Calculated properties

| crystal | space group | case | theory | remark | result |
|---|---|---|---|---|---|
| atomic F overlayer on the Al-Co co-terminated (110) face of CoAl | - | lateral cell area: 0.91 nm² | RPBE//rev-vdW-DF2 | not checked against measurements; lies above a mixture of thinner and denser layers in rev-vdW-DF2 | average formation energy per adsorbate with respect to F2 gas, 6.6 adsorbates/nm² -3.31 eV |
| V_O + 2F near the interface of a-Al2O3 on bixbyite In2O3(001) | - | a-Al2O3 side of interface 1, d = 0.1 Å | r2SCAN | one site in one model; a nearby site is lower; a lower state of another sort isn't counted; a lower structure may be missing; not checked against measurements | defect passivation energy for atom exchange with F2 molecules at a mid-gap Fermi level in bixbyite-type In2O3 (negative when exothermic) -6.01 eV; passivation reaction energy (negative if exothermic) from 2 HF, releasing H2 (Fermi level at mid-gap of bixbyite In2O3) -0.38 eV |
| non-crystalline Al2O3 | - | reaction Al-O + NH3 → Al-NH2 + H-O of one molecule with one Al-O bond, local geometry of one bond selected for a low transition state: length 1.83 Å, Al–O–Al angles involving it 118° and 148°, 5 O nearest neighbours at the attacked Al, 3 Al at the leaving O | r²SCAN+rVV10 | this method missed its lab check on reaction energies; a learned potential made the glass; other bonds change too; the search is unsure in glasses with a metal; includes a lasting rearrangement of the glass | ΔE_rxn (vs. free molecule + empty glass, negative = favourable) 0.07 eV |
| formation of PtH(CH3)2(NH2)(CO) from Pt(CH3)2(CO) and NH3 by gas-phase oxidative addition | - | - | PBE0-D3(BJ)//ωB97X-D3(BJ) | the same calculation in ωB97M-V missed its lab check on activation energies | enthalpy of the singlet transition state relative to the separated reactants at 298 K 92.9 kJ/mol |
| Sn-O bond-breaking step in wet etching of a tin-oxo resist by aqueous HCl (cluster model Sn(OH)3-OSn(OH)2CH3) | - | 3 extra explicit H2O, [preassociated etchant] = 1 M, via initial coordination of the entering group to the metal | B3LYP-D4/C-PCM | this method missed its lab check; the metal has fewer neighbors than in many solids, so may react far more easily than its film; the metal may hold too few waters; ωB97M-V's barriers on metals are below measured ones; forms with a further bridge, which can be much lower, were left out | free energy rise between the two structures that determine the ωB97M-V barrier (25 °C) 32.1 kJ/mol |
| gaseous GeH2(OH2) | - | - | PBE0-D3(BJ) | - | d_min(Ge-H), central atom to ligand 1.590 Å; longest center-to-ligand Ge-H distance 1.600 Å; R(Ge-O), central atom-ligand 2.242 Å; IAO atomic charge at the Ge centre 0.08 e; QTAIM charge on the central Ge 0.80 e |
| rhodium | Fm-3m | (111) cleavage through a layer of interstitial H, hydrogen sheet concentration 4.0/nm², equivalent to 1 in every 4 primitive planar cells, neutral supercell, split at an interlayer distance of 2.19 Å | r2SCAN | not checked against measurements | rigid ΔW_sep per H atom (doped minus pure crystal) -0.74 eV; maximum traction under rigid separation 31.7 GPa; relative change in peak traction with respect to the pure crystal -8.3 % |
| TS2 (Si(OSiH3)(OH)2-OSiH3 + H2SO4, Si–O cleavage, SiO2 cluster model, aq.) | - | 3 further explicit waters, etchant at 1 mol/L, its parts already together, associative path; at this point: Si-O breaks | B3LYP-D4/C-PCM | - | r(Si–O_leaving) 2.367 Å; magnitude of the imaginary frequency ν‡ 109 1/cm |
| amorphous silicon oxycarbide with 9% C and no H (modelled as Si42C10O64) | - | one HF molecule, at one cell's bottleneck, in a ring of 9 Si and 9 O atoms, centred 2.42 Å from the nearest atom of the undisturbed glass, closest contact H to O 1.57 Å | r²SCAN+rVV10 | the glass is a bond-switching model; for the intact gas, which may also react with the glass | hop length d over the migration barrier 3.5 Å; maximum net host-atom displacement Δr_max for the jump 0.1 Å; barrier height of that single hop above the higher of its two minima, at coarser numerical settings 0.15 eV; single-hop migration barrier from the deeper site (coarser settings) 0.23 eV |
| free pair of neutral arsenic and rhenium atoms | - | zero of energy at infinitely separated atoms, lowest electronic state obtained | scalar-relativistic MP2 | not checked against measurements | E_int at R = 0.6 Å 1533.2 eV; E_int at R = 0.7 Å 844.5 eV; E_int at R = 0.8 Å 495.9 eV; E_int at R = 0.9 Å 304.0 eV |
| H/Si(100)-(2×1) (1 ML, one H per dimer atom) | - | C atom (in CH3In; bonded to 3 H and In) of reacted InMe3 (split into CH3In (on Si) and 2 × CH3 (on Si)), coverage 0.85 × 10¹⁴ cm⁻² | PBEsol ΔSCF on r²SCAN+rVV10 geometries | not checked against measurements; other products may be lower | C 1s XPS chemical shift vs. gas-phase In(CH3)3 (C bonded to 3 H and In) -1.10 eV |
| beta-silicon nitride | - | B_Si–C_N complex, charge +1, C1 symmetry, local vibrational mode: the 2nd highest of 3 | RPBE at r²SCAN's lattice | may lie within the host's longitudinal optical band | harmonic frequency ω 1139 1/cm |
| gaseous Cu(OH)(Me-amd) | - | name: (N,N'-dimethylacetamidinato)(hydroxo)copper | B2GP-PLYP-D3(BJ)//ωB97X-D3(BJ) | not checked against measurements; the double hybrid and the other functionals disagree | vertical EA 1.61 eV; adiabatic EA with rearrangement of the anion 2.78 eV |
| gaseous PtF3 | - | name: platinum trifluoride | ωB97M-V//ωB97X-D3(BJ) | a ground state's spin is unsure | ΔE_relax (cation, neutral geometry → cation geometry) -0.34 eV |
| tetragonal ZrO2 in P42/nmc with Al at 6.25% and Y at 6.25% of the cation sites and O vacancies at 3.12% of the O sites for charge neutrality | - | zero external stress, random alloy modelled by one Zr28Al2Y2O62 SQS | r2SCAN | the same calculation in r2SCAN+rVV10 missed its lab check; the tetragonal cell is distorted, and is tetragonal only on average | mean strain-clamped static permittivity, electronic plus ionic 33.8; smallest principal static relative permittivity, strain-clamped 26.2; second-largest principal static permittivity at constant strain 35.0; largest principal low-frequency dielectric constant, clamped (fixed strain) 40.3 |
| free pair of neutral argon and potassium atoms | - | lowest state found, head-on (180° c.m. scattering), c.m. energies | scalar-relativistic ωB97M-V | not checked against measurements | closest-approach distance at 1 eV 2.391 Å; closest-approach distance at 3 eV 2.078 Å; closest-approach distance at 10 eV 1.725 Å; closest-approach distance at 30 eV 1.376 Å; closest-approach distance at 100 eV 0.990 Å; closest-approach distance at 300 eV 0.725 Å |